Relaxed structures from a DFT study of interstitial H near the interface of Hf0.5Zr0.5O2/SiO2 on Si(001)

They can include metastable forms and reference structures, such as a clean host or a free molecule. Learned potentials proposed many of the starting structures, and made any amorphous part.

A periodic cell (H5Hf17O130Si122Zr16, net moment 1 μB), relaxed in r2SCAN:
290
Lattice="10.8885 0 0 0 10.8885 0 1.0861 -0.355 38.0228" pbc="T T T"
O 2.857 2.755 0.153
O 8.319 8.135 0.211
Si 4.032 3.885 0.301
Si 9.462 9.292 0.275
Si 1.599 1.753 0.429
Si 2.007 7.065 0.392
Si 4.107 9.403 0.403
Si 7.209 6.988 0.512
Si 7.517 1.821 0.573
Si 9.19 3.602 0.599
Si 0.247 8.173 1.543
Si 2.839 0.071 1.603
Si 8.491 0.047 1.718
Si 5.681 2.809 1.651
Si 3.035 5.488 1.734
Si 5.637 8.221 1.736
Si 8.323 5.405 1.801
Si 0.106 2.792 1.853
Si 4.279 1.402 2.965
Si 9.794 6.82 2.995
Si 1.539 9.557 2.989
Si 7.037 9.599 3.038
Si 1.563 4.183 3.069
Si 4.352 6.834 3.127
Si 9.791 1.323 3.191
Si 6.935 4.128 3.154
Si 5.635 0.054 4.372
Si 8.356 2.732 4.431
Si 2.934 2.762 4.362
Si 0.221 5.518 4.435
Si 2.919 8.219 4.375
Si 8.409 8.193 4.356
Si 0.268 -0.024 4.48
Si 5.655 5.495 4.524
Si 4.29 9.572 5.748
Si 1.613 1.4 5.773
Si 6.986 1.39 5.766
Si 4.255 4.108 5.782
Si 9.738 4.12 5.761
Si 1.576 6.876 5.767
Si 7.065 6.865 5.791
Si 9.742 9.527 5.775
Si 2.957 0.047 7.14
Si 8.37 0.027 7.09
Si 0.22 2.757 7.111
Si 5.64 2.758 7.115
Si 2.918 5.503 7.112
Si 8.398 5.479 7.145
Si 0.211 8.19 7.141
Si 5.667 8.22 7.117
Si 4.32 1.407 8.498
Si 9.72 1.393 8.452
Si 1.567 4.148 8.462
Si 6.998 4.114 8.471
Si 4.3 6.839 8.47
Si 9.75 6.84 8.511
Si 1.575 9.558 8.475
Si 7.037 9.576 8.475
Si 11.059 0.008 9.799
Si 5.703 0.052 9.835
Si 8.345 2.74 9.82
Si 2.963 2.821 9.8
Si 5.654 5.478 9.837
Si 2.955 8.21 9.831
Si 8.372 8.207 9.848
Si 11.104 5.476 9.851
Si 1.567 1.418 11.026
Si 4.32 4.136 11.241
Si 9.677 4.128 11.152
Si 6.996 6.85 11.196
Si 1.587 6.85 11.187
Si 4.37 9.56 11.164
Si 9.706 9.567 11.234
Si 7.026 1.389 11.253
Si 2.989 0.132 12.34
Si 11.051 2.694 12.367
Si 11.109 8.204 12.542
Si 5.681 2.762 12.624
Si 2.967 5.543 12.57
Si 8.348 5.504 12.55
Si 5.687 8.203 12.611
Si 8.324 -0.011 12.657
Si 1.509 4.073 13.647
Si 1.69 9.648 13.659
Si 4.279 1.349 13.895
Si 9.78 1.37 13.858
Si 9.736 6.861 13.92
Si 7.02 4.154 13.99
Si 4.26 6.926 14.025
Si 7.004 9.518 14.13
Si 2.601 2.552 14.996
Si 10.942 5.215 15.037
Si 0.554 0.219 15.052
Si 8.734 3.002 15.141
Si 3.288 8.805 15.138
Si 5.092 10.436 15.201
Si 5.857 5.772 15.301
Si 8.23 7.886 15.449
O 1.558 1.414 15.562
O 9.851 4.111 15.64
O 7.049 6.799 15.729
H 0.851 5.834 16.118
O 3.026 3.451 16.288
O 11.121 10.204 16.389
O 8.172 2.221 16.46
H 5.348 -0.033 16.609
O 2.479 8.677 16.588
O 5.181 5.38 16.73
O 8.854 8.127 16.962
Si 1.22 9.354 17.373
Si 2.567 3.449 17.839
O 6.465 3.473 17.949
O 9.977 5.922 17.948
Si 7.891 2.699 17.979
O 1.063 4.065 18.007
Si 5.331 4.609 18.134
O 11.238 8.202 18.081
Si 9.783 7.513 18.153
O 2.575 1.919 18.316
O 9.234 3.491 18.454
O 1.791 10.314 18.524
O 3.819 4.186 18.588
Si 10.492 4.523 18.601
O 7.626 1.438 18.916
Si 1.964 0.819 19.299
O 5.94 5.528 19.323
O 9.141 7.78 19.641
O 11.419 1.419 19.825
O 6.782 10.1 19.964
O 10.73 4.747 20.178
Si 7.628 0.573 20.268
O 9.21 0.257 20.569
O 2.917 0.588 20.559
Si 6.372 5.171 20.851
Si 10.474 1.09 21.084
O 7.84 4.566 21.119
Si 9.332 8.006 21.24
Hf 6.114 8.753 21.216
O 5.274 4.132 21.486
O 6.341 6.65 21.533
O 7.13 1.34 21.585
O 3.357 5.859 21.686
O 10.414 9.053 21.683
Zr 9.758 4.506 21.829
O 4.227 8.367 21.929
O 10.052 2.419 21.988
O 7.946 8.487 21.987
O 2.73 3.295 22.123
O 9.479 6.609 22.097
Si 3.878 4.419 22.224
O 1.654 7.817 22.16
O 11.363 0.419 22.283
Hf 2.837 1.158 22.43
Si 3.11 7.278 22.396
O 5.943 10.021 22.67
O 4.651 1.419 22.955
O 11.313 4.824 23.186
Zr 0.785 9.319 23.183
O 2.702 10.139 23.347
Hf 6.493 0.964 23.433
Zr 7.637 6.7 23.354
O 6.435 5.116 23.842
O 1.624 1.922 23.914
O 3.866 4.605 23.888
O 8.86 4.923 23.929
Hf 10.434 1.662 24.049
O 3.415 7.263 24.054
Zr 4.547 9.291 24.061
O 8.386 1.994 24.168
O 5.958 7.703 24.176
Hf 1.877 3.917 24.251
O 11.512 7.921 24.706
O 10.68 -0.169 24.774
Zr 10.449 6.073 24.772
O 8.797 7.491 24.807
H 2.708 1.053 25.033
O 6.037 2.224 25.005
Zr 7.46 3.719 25.028
Hf 5.055 6.052 25.048
O 6.038 10.451 25.08
O 3.559 0.767 25.418
O 10.958 3.17 25.352
O 1.439 5.589 25.473
O 3.642 8.929 25.946
O 2.644 3.225 26.06
O 5.56 4.317 26.11
Hf 2.155 7.426 26.074
Zr 4.499 2.558 26.317
O 6.804 6.318 26.36
O 3.782 6.23 26.604
O 8.62 9.72 26.6
O 9.85 6.005 26.663
Hf 8.373 7.609 26.847
Hf 10.48 10.461 26.852
O 1.487 0.834 27.047
O 7.915 3.664 26.969
O 1.265 9.162 27.003
Zr 6.588 10.474 27.002
O 9.943 1.493 27.11
Zr 3.07 10.47 27.14
Hf 0.892 2.745 27.258
O 4.823 0.913 27.534
O 6.697 8.587 27.767
Zr 6.516 4.957 27.952
O 1.847 6.892 28.131
O 7.314 1.094 28.227
O 9.97 7.905 28.175
O 4.914 3.469 28.323
O 10.357 3.914 28.296
Hf 8.839 2.487 28.456
O 2.227 3.777 28.469
Zr 3.282 5.522 28.57
O 8.064 6.118 28.637
Hf 9.984 5.856 28.859
O 5.191 6.331 28.97
O 10.571 10.36 28.953
Zr 11.669 8.541 29.117
O 2.742 9.704 29.088
Zr 5.681 1.799 29.347
O 0.89 1.89 29.509
O 7.255 3.446 29.501
Hf 5.78 8.251 29.52
O 5.478 10.439 29.771
O 3.754 1.478 30.001
Hf 2.364 2.935 30.338
O 11.084 6.919 30.262
O 9.208 1.874 30.368
O 2.973 5.088 30.483
O 7.359 8.102 30.552
Zr 10.851 0.5 30.702
Hf 3.662 10.361 30.679
O 9.54 4.679 30.841
O 4.425 8.459 31.037
O 11.692 9.376 31.037
O 5.817 2.551 31.371
Zr 7.908 3.271 31.513
O 1.978 0.858 31.718
O 1.046 3.71 31.744
Si 10.567 4.513 32.065
Si 7.692 8.403 32.1
O 3.463 3.349 32.224
O 7.072 4.989 32.184
Hf 11.139 7.859 32.276
O 9.867 0.166 32.446
O 2.385 7.224 32.379
O 9.153 7.852 32.383
O 7.461 9.972 32.39
Zr 2.503 5.189 32.584
Si 4.819 2.607 32.652
O 7.756 1.727 32.751
O 11.207 5.812 32.766
O 3.218 9.841 32.822
Si 8.375 0.271 33.043
O 4.282 1.108 33.022
O 6.482 7.629 32.958
Si 2.756 0.482 33.115
O 4.723 5.954 33.086
Hf 4.054 7.954 33.093
O 9.754 3.589 33.166
Si 6.37 5.96 33.234
O 5.434 3.343 33.971
O 11.206 8.731 34.056
O 1.93 0.784 34.432
O 2.421 5.218 34.547
O 7.186 5.824 34.638
O 8.194 0.07 34.66
Si 9.973 3.441 34.825
O 3.397 7.635 34.948
O 11.499 2.888 35.167
O 8.777 2.513 35.355
O 3.473 2.569 35.438
O 9.639 4.915 35.385
O 9.255 7.474 35.359
Si 1.948 1.971 35.547
Si 5.098 2.833 35.496
Si 10.749 8.155 35.48
Si 8.491 6.063 35.586
Si 2.426 6.473 35.569
Si 7.785 1.259 35.672
O 6.176 1.603 35.66
O 11.809 6.996 35.871
O 5.427 3.858 36.721
O 10.8 9.258 36.702
O 1.86 1.287 37.013
O 2.865 5.895 37.024
O 7.875 5.999 37.088
O 8.152 0.795 37.165
H 5.838 9.611 37.209
H 10.765 3.674 37.297
O 4.109 7.909 37.963

A periodic cell (H5Hf17O130Si122Zr16, charge -1), relaxed in r2SCAN:
290
Lattice="10.8885 0 0 0 10.8885 0 1.0861 -0.355 38.0228" pbc="T T T"
O 2.849 2.762 0.164
O 8.31 8.139 0.214
Si 4.025 3.892 0.312
Si 9.453 9.296 0.279
Si 1.591 1.761 0.443
Si 1.999 7.074 0.393
Si 4.101 9.411 0.416
Si 7.197 6.994 0.515
Si 7.507 1.826 0.583
Si 9.18 3.605 0.612
Si 0.239 8.178 1.548
Si 2.83 0.078 1.615
Si 8.483 0.051 1.726
Si 5.673 2.815 1.661
Si 3.024 5.497 1.74
Si 5.629 8.226 1.747
Si 8.311 5.411 1.806
Si 0.097 2.797 1.866
Si 4.271 1.407 2.976
Si 9.785 6.824 3
Si 1.53 9.562 2.997
Si 7.03 9.603 3.049
Si 1.556 4.19 3.079
Si 4.342 6.839 3.136
Si 9.783 1.325 3.201
Si 6.925 4.134 3.164
Si 5.627 0.058 4.379
Si 8.346 2.736 4.436
Si 2.926 2.768 4.37
Si 0.211 5.523 4.441
Si 2.909 8.224 4.381
Si 8.402 8.196 4.363
Si 0.261 -0.022 4.487
Si 5.645 5.5 4.532
Si 1.607 1.403 5.78
Si 6.979 1.394 5.773
Si 4.248 4.111 5.79
Si 9.729 4.122 5.766
Si 1.568 6.88 5.773
Si 7.058 6.869 5.797
Si 9.737 9.529 5.783
Si 4.282 9.575 5.754
Si 2.95 0.049 7.143
Si 8.364 0.029 7.091
Si 0.212 2.76 7.112
Si 5.633 2.76 7.118
Si 2.91 5.506 7.113
Si 8.391 5.48 7.146
Si 0.205 8.192 7.145
Si 5.659 8.223 7.119
Si 4.314 1.409 8.501
Si 9.713 1.395 8.453
Si 6.992 4.115 8.473
Si 1.56 4.15 8.463
Si 4.293 6.841 8.471
Si 9.743 6.84 8.513
Si 1.569 9.559 8.478
Si 7.031 9.578 8.475
Si 11.052 0.01 9.794
Si 5.697 0.051 9.832
Si 8.339 2.741 9.816
Si 2.956 2.822 9.795
Si 5.647 5.479 9.833
Si 11.097 5.476 9.848
Si 2.951 8.211 9.827
Si 8.365 8.208 9.843
Si 1.562 1.418 11.02
Si 9.671 4.128 11.149
Si 7.021 1.389 11.249
Si 4.315 4.135 11.236
Si 6.992 6.848 11.191
Si 1.583 6.85 11.182
Si 4.368 9.557 11.161
Si 9.7 9.568 11.228
Si 2.985 0.131 12.327
Si 11.046 2.692 12.357
Si 8.342 5.501 12.542
Si 11.103 8.204 12.533
Si 8.32 -0.012 12.648
Si 5.676 2.763 12.615
Si 2.962 5.542 12.562
Si 5.684 8.201 12.603
Si 1.505 4.071 13.638
Si 1.686 9.648 13.648
Si 9.777 1.368 13.849
Si 4.273 1.348 13.882
Si 9.731 6.858 13.91
Si 7.016 4.15 13.985
Si 4.257 6.925 14.016
Si 7.003 9.515 14.122
Si 0.553 0.219 15.041
Si 2.598 2.55 14.985
Si 10.935 5.21 15.025
Si 8.73 2.996 15.135
Si 3.286 8.804 15.123
Si 5.088 10.435 15.185
Si 5.855 5.77 15.292
Si 8.23 7.883 15.441
O 1.554 1.414 15.554
O 9.845 4.109 15.633
O 7.047 6.798 15.722
H 0.844 5.831 16.106
O 3.03 3.444 16.279
O 11.121 10.204 16.381
O 8.177 2.209 16.457
H 5.341 -0.033 16.594
O 2.478 8.674 16.575
O 5.182 5.38 16.724
O 8.856 8.118 16.955
Si 1.223 9.353 17.362
Si 2.573 3.444 17.83
O 6.471 3.469 17.932
O 9.984 5.918 17.948
Si 7.897 2.694 17.975
O 1.07 4.063 17.997
Si 5.338 4.605 18.125
Si 9.788 7.51 18.147
O 11.241 8.201 18.071
O 2.58 1.915 18.31
O 9.242 3.485 18.443
O 1.8 10.311 18.511
O 3.826 4.18 18.578
Si 10.499 4.517 18.598
O 7.627 1.444 18.926
Si 1.972 0.813 19.294
O 5.949 5.519 19.315
O 9.15 7.78 19.635
O 11.426 1.41 19.821
O 6.789 10.098 19.967
O 10.741 4.731 20.173
Si 7.636 0.57 20.275
O 9.22 0.248 20.561
O 2.926 0.58 20.552
Si 6.388 5.162 20.843
Si 10.485 1.079 21.083
O 7.854 4.55 21.101
Si 9.346 7.996 21.236
Hf 6.13 8.747 21.223
O 5.289 4.124 21.476
O 6.362 6.642 21.523
O 7.147 1.328 21.599
O 3.373 5.849 21.676
O 10.431 9.04 21.679
Zr 9.769 4.492 21.829
O 4.241 8.358 21.913
O 10.061 2.406 21.986
O 7.965 8.48 21.987
O 2.75 3.281 22.113
O 9.49 6.594 22.081
Si 3.893 4.41 22.217
O 1.669 7.806 22.156
O 11.377 0.407 22.277
Hf 2.853 1.145 22.429
Si 3.127 7.269 22.389
O 5.966 10.005 22.682
O 4.666 1.392 22.953
O 11.33 4.805 23.177
Zr 0.801 9.308 23.185
O 2.715 10.128 23.338
Zr 7.652 6.691 23.355
Hf 6.511 0.947 23.451
O 6.449 5.105 23.83
O 1.64 1.911 23.907
O 3.881 4.595 23.879
O 8.874 4.909 23.921
O 3.437 7.25 24.042
Hf 10.449 1.652 24.053
Zr 4.557 9.282 24.07
O 8.4 1.98 24.173
O 5.976 7.693 24.167
Hf 1.895 3.904 24.251
O 11.531 7.91 24.706
O 10.713 -0.176 24.773
Zr 10.468 6.057 24.766
O 8.827 7.48 24.791
O 6.04 2.222 24.995
Zr 7.468 3.711 25.029
Hf 5.072 6.042 25.043
H 2.72 1.02 25.051
O 6.046 10.433 25.101
O 10.975 3.16 25.348
O 3.576 0.745 25.429
O 1.459 5.578 25.46
O 3.654 8.904 25.934
O 2.658 3.216 26.06
O 5.575 4.309 26.102
Hf 2.168 7.412 26.08
Zr 4.512 2.548 26.326
O 6.837 6.301 26.342
O 3.793 6.211 26.592
O 8.659 9.713 26.587
O 9.882 5.986 26.655
Hf 8.413 7.606 26.84
Hf 10.51 10.457 26.857
O 7.918 3.647 26.968
O 1.291 9.149 27.014
Zr 6.587 10.44 27.033
O 1.515 0.828 27.083
O 9.958 1.487 27.103
Zr 3.12 10.433 27.162
Hf 0.906 2.726 27.261
O 4.855 0.911 27.539
O 6.792 8.548 27.775
Zr 6.529 4.964 27.95
O 1.871 6.884 28.136
O 7.331 1.068 28.235
O 10.001 7.886 28.17
O 4.908 3.496 28.322
O 10.361 3.897 28.301
Hf 8.84 2.471 28.452
O 2.22 3.776 28.474
Zr 3.309 5.506 28.569
O 8.093 6.089 28.637
Hf 10.008 5.838 28.856
O 5.198 6.351 28.948
O 10.57 10.35 28.956
Zr 11.685 8.535 29.126
O 2.712 9.74 29.127
Zr 5.68 1.786 29.355
O 0.877 1.892 29.531
O 7.254 3.434 29.498
Hf 5.708 8.315 29.45
O 5.479 10.514 29.849
O 3.737 1.507 29.998
Hf 2.351 2.947 30.343
O 11.098 6.908 30.269
O 9.197 1.867 30.373
O 2.975 5.092 30.485
O 7.3 8.185 30.502
Zr 10.839 0.495 30.704
Hf 3.643 10.401 30.708
O 9.536 4.674 30.849
O 4.39 8.485 31.03
O 11.668 9.376 31.05
O 5.806 2.574 31.38
Zr 7.899 3.273 31.507
O 1.972 0.863 31.737
O 1.039 3.726 31.758
Si 7.657 8.431 32.046
Si 10.555 4.519 32.079
O 3.449 3.359 32.237
O 7.072 4.995 32.185
O 9.118 7.864 32.326
Hf 11.104 7.859 32.272
O 2.366 7.233 32.379
O 7.444 9.99 32.401
O 9.857 0.176 32.456
Zr 2.49 5.203 32.582
Si 4.809 2.624 32.659
O 7.748 1.741 32.761
O 11.183 5.82 32.785
O 3.209 9.856 32.85
O 6.465 7.64 32.92
Si 8.364 0.282 33.048
O 4.272 1.124 33.034
Si 2.747 0.495 33.136
O 4.714 5.961 33.078
Hf 4.045 7.964 33.067
O 9.749 3.591 33.181
Si 6.361 5.978 33.218
O 5.422 3.356 33.982
O 11.173 8.742 34.051
O 1.917 0.801 34.45
O 2.416 5.228 34.549
O 7.17 5.855 34.631
O 8.184 0.082 34.668
Si 9.961 3.452 34.837
O 3.395 7.648 34.939
O 11.488 2.905 35.187
O 8.769 2.522 35.373
O 9.617 4.926 35.393
O 9.243 7.484 35.363
O 3.462 2.583 35.455
Si 5.088 2.845 35.505
Si 10.737 8.164 35.479
Si 1.937 1.988 35.563
Si 8.471 6.078 35.586
Si 2.424 6.489 35.561
Si 7.774 1.268 35.681
O 6.166 1.615 35.672
O 11.805 7.01 35.864
O 5.419 3.867 36.733
O 10.789 9.264 36.706
O 1.849 1.3 37.028
O 2.858 5.913 37.021
O 7.855 6.014 37.089
O 8.139 0.801 37.175
H 5.833 9.621 37.224
H 10.755 3.679 37.31
O 4.103 7.919 37.971

A periodic cell (H5Hf17O130Si122Zr16, charge +1), relaxed in r2SCAN:
290
Lattice="10.8885 0 0 0 10.8885 0 1.0861 -0.355 38.0228" pbc="T T T"
O 2.853 2.732 0.129
O 8.318 8.11 0.196
Si 4.025 3.863 0.306
Si 9.455 9.273 0.292
Si 1.596 1.733 0.432
Si 1.998 7.046 0.414
Si 4.098 9.377 0.406
Si 7.205 6.969 0.52
Si 7.511 1.802 0.586
Si 9.183 3.579 0.605
Si 2.833 0.049 1.605
Si 0.239 8.154 1.559
Si 8.481 0.025 1.73
Si 5.673 2.788 1.656
Si 3.03 5.464 1.744
Si 5.63 8.2 1.74
Si 8.318 5.385 1.804
Si 0.104 2.771 1.855
Si 4.271 1.379 2.969
Si 9.787 6.797 3.004
Si 1.536 9.539 2.997
Si 7.029 9.575 3.047
Si 1.558 4.159 3.077
Si 4.349 6.811 3.134
Si 9.788 1.302 3.195
Si 6.93 4.107 3.158
Si 5.628 0.032 4.378
Si 2.929 2.738 4.369
Si 8.351 2.711 4.435
Si 0.216 5.495 4.442
Si 2.915 8.196 4.38
Si 8.402 8.17 4.364
Si 5.652 5.472 4.531
Si 0.263 10.844 4.487
Si 1.609 1.377 5.781
Si 6.982 1.369 5.769
Si 4.252 4.084 5.788
Si 9.733 4.096 5.767
Si 7.061 6.842 5.798
Si 1.572 6.854 5.772
Si 4.286 9.549 5.754
Si 9.738 9.505 5.78
Si 2.953 0.022 7.147
Si 8.366 0.004 7.093
Si 0.215 2.734 7.116
Si 5.637 2.734 7.121
Si 2.915 5.479 7.116
Si 0.207 8.167 7.146
Si 5.663 8.197 7.123
Si 8.395 5.455 7.151
Si 4.317 1.383 8.505
Si 9.717 1.368 8.456
Si 1.565 4.125 8.466
Si 6.996 4.089 8.477
Si 4.296 6.815 8.474
Si 9.747 6.816 8.516
Si 1.572 9.533 8.481
Si 7.033 9.554 8.478
Si 5.7 0.025 9.841
Si 11.057 -0.015 9.803
Si 8.343 2.715 9.825
Si 2.959 2.797 9.805
Si 5.651 5.454 9.84
Si 2.951 8.184 9.837
Si 11.103 5.452 9.856
Si 8.369 8.186 9.85
Si 1.565 1.393 11.031
Si 4.317 4.113 11.245
Si 9.68 4.102 11.156
Si 1.586 6.822 11.195
Si 6.992 6.828 11.195
Si 4.367 9.532 11.17
Si 9.706 9.543 11.236
Si 7.023 1.364 11.256
Si 2.987 0.106 12.343
Si 11.054 2.67 12.376
Si 8.348 5.483 12.543
Si 11.107 8.179 12.545
Si 5.677 2.738 12.625
Si 2.966 5.516 12.582
Si 5.682 8.173 12.618
Si 8.324 -0.035 12.657
Si 1.516 4.042 13.665
Si 1.689 9.621 13.663
Si 4.279 1.324 13.896
Si 9.776 1.346 13.863
Si 9.732 6.833 13.917
Si 7.019 4.136 13.98
Si 4.258 6.897 14.043
Si 7.003 9.493 14.126
Si 2.602 2.511 15.014
Si 10.942 5.191 15.036
Si 0.549 0.192 15.051
Si 8.731 2.991 15.131
Si 3.296 8.79 15.142
Si 5.099 10.415 15.199
Si 5.86 5.738 15.311
Si 8.221 7.858 15.437
O 1.556 1.376 15.584
O 9.854 4.086 15.65
O 7.044 6.773 15.747
H 0.853 5.814 16.115
O 3.042 3.375 16.33
O 11.107 10.171 16.386
O 8.143 2.234 16.457
H 5.351 -0.055 16.61
O 2.502 8.691 16.608
O 5.208 5.313 16.749
O 8.855 8.105 16.952
Si 1.212 9.328 17.364
Si 2.561 3.416 17.867
O 9.968 5.878 17.911
Si 7.898 2.678 17.983
O 1.066 4.056 18.02
O 6.462 3.424 18.057
Si 9.796 7.469 18.11
O 11.253 8.146 18.054
Si 5.33 4.573 18.166
O 2.498 1.908 18.41
O 9.235 3.465 18.482
O 1.723 10.29 18.549
O 3.817 4.147 18.621
Si 10.489 4.501 18.588
O 7.704 1.381 18.896
Si 1.839 0.788 19.33
O 5.919 5.519 19.353
O 9.178 7.693 19.619
O 11.265 1.349 19.847
O 6.684 10.151 20.006
O 10.719 4.747 20.175
Si 7.518 0.629 20.291
O 2.753 0.564 20.63
O 9.036 0.306 20.828
Si 6.347 5.229 20.886
Si 10.379 1.104 21.162
O 7.841 4.704 21.205
Si 9.399 7.974 21.194
Hf 6.116 8.789 21.277
O 6.883 1.487 21.508
O 5.289 4.172 21.566
O 6.233 6.702 21.57
O 10.449 9.088 21.562
Zr 9.78 4.564 21.841
O 3.401 5.946 21.782
O 7.991 8.405 21.902
O 10.022 2.466 22.061
O 4.214 8.541 22.052
O 9.6 6.653 22.176
O 1.653 7.844 22.211
O 2.861 3.261 22.277
Si 3.911 4.496 22.319
O 11.303 0.454 22.355
Hf 2.713 1.095 22.489
Si 3.127 7.378 22.486
O 6.265 9.95 22.811
O 4.532 0.742 23.071
O 11.333 4.814 23.231
Zr 0.672 9.296 23.198
Hf 6.536 1.002 23.39
Zr 7.631 6.768 23.35
O 2.506 10.13 23.497
O 6.414 5.219 23.869
O 1.58 1.948 23.983
O 3.851 4.719 23.973
O 8.841 4.932 23.959
Hf 10.401 1.71 24.11
O 3.405 7.372 24.141
Zr 4.528 9.576 24.061
O 8.32 1.987 24.216
O 5.975 7.791 24.231
Hf 1.898 3.946 24.313
O 5.83 2.424 24.679
O 11.467 7.913 24.742
O 10.577 -0.146 24.797
Zr 10.442 6.058 24.812
O 8.784 7.492 24.856
Zr 7.394 3.773 24.992
H 2.679 1.082 25.054
Hf 5.064 6.169 25.092
O 6.09 10.627 25.162
O 3.524 0.787 25.449
O 10.951 3.233 25.413
O 1.446 5.621 25.53
O 3.706 9.049 26.028
O 2.68 3.21 26.111
O 5.532 4.34 26.132
Hf 2.178 7.488 26.052
Zr 4.525 2.539 26.295
O 6.784 6.32 26.418
O 3.787 6.307 26.65
O 8.597 9.711 26.645
O 9.807 6.009 26.704
O 7.858 3.621 26.945
Hf 8.347 7.561 26.873
Hf 10.481 10.488 26.861
O 1.424 0.85 26.997
O 1.244 9.191 26.996
Zr 6.721 10.47 27.012
O 9.915 1.511 27.111
Zr 2.988 10.531 27.172
Hf 0.874 2.782 27.297
O 4.84 0.784 27.515
O 6.495 8.645 27.733
Zr 6.484 4.911 27.975
O 1.827 6.951 28.133
O 7.326 1.071 28.239
O 9.916 7.909 28.223
O 4.936 3.346 28.293
O 10.33 3.934 28.313
Hf 8.831 2.512 28.467
O 2.21 3.828 28.475
Zr 3.226 5.584 28.585
O 8.016 6.121 28.657
Hf 9.941 5.864 28.918
O 5.177 6.287 29.005
O 10.563 10.378 28.955
Zr 11.636 8.544 29.133
O 2.732 9.701 29.085
Zr 5.671 1.744 29.376
O 0.905 1.9 29.474
O 7.244 3.435 29.508
Hf 5.771 8.194 29.581
O 5.461 10.402 29.791
O 3.733 1.454 29.976
Hf 2.369 2.951 30.337
O 11.088 6.912 30.271
O 9.219 1.886 30.364
O 2.972 5.092 30.494
O 7.385 8.095 30.549
Zr 10.854 0.513 30.713
Hf 3.646 10.34 30.694
O 9.528 4.692 30.846
O 4.405 8.428 31.037
O 11.681 9.375 31.042
O 5.804 2.522 31.366
Zr 7.9 3.264 31.535
O 1.968 0.849 31.709
O 1.034 3.698 31.729
Si 10.56 4.508 32.07
Si 7.706 8.385 32.109
O 3.459 3.335 32.214
O 7.046 4.975 32.175
Hf 11.15 7.857 32.308
O 9.865 0.167 32.436
O 2.382 7.215 32.4
O 9.162 7.825 32.383
O 7.473 9.954 32.387
Zr 2.501 5.177 32.607
O 7.746 1.705 32.734
Si 4.809 2.586 32.656
O 11.211 5.801 32.767
O 3.196 9.824 32.814
O 6.482 7.614 32.944
O 4.268 1.081 32.994
Si 8.375 0.257 33.05
Si 2.738 0.468 33.115
O 4.715 5.949 33.099
Hf 4.042 7.941 33.137
O 9.738 3.58 33.156
Si 6.363 5.947 33.242
O 5.427 3.319 33.966
O 11.192 8.736 34.069
O 1.912 0.77 34.425
O 2.419 5.207 34.557
O 7.186 5.811 34.633
O 8.194 0.059 34.659
Si 9.964 3.429 34.83
O 3.383 7.618 34.966
O 11.492 2.876 35.148
O 8.761 2.501 35.336
O 9.243 7.467 35.349
O 3.464 2.549 35.413
O 9.634 4.908 35.371
Si 5.09 2.812 35.503
Si 10.733 8.15 35.497
O 6.168 1.58 35.648
Si 1.938 1.956 35.55
Si 8.486 6.053 35.595
Si 2.409 6.453 35.596
Si 7.778 1.245 35.681
O 11.79 6.978 35.855
O 5.421 3.84 36.717
O 10.797 9.246 36.714
O 1.853 1.271 37.008
O 2.84 5.874 37.042
O 7.869 5.982 37.088
O 8.153 0.784 37.166
H 5.823 9.581 37.206
H 10.744 3.64 37.291
O 4.1 7.881 37.96
